Simulation summary

[r2SCAN] 4H-SiC, Mg substitutional on Si paired with a Si antisite on the C site, 4H polytype, charge -1, C3v symmetry, atom: the defect's Mg, with 4 C and 4 Si as neighbours: maximum eigenvalue of the atom's 3×3 on-site Hessian block (all other atoms frozen) = 17.8 eV/Å², self-force constant along the middle principal axis with the rest of the lattice frozen = 17.7 eV/Å², lowest eigenvalue of the single-atom Hessian (all other atoms frozen) = 13.0 eV/Å²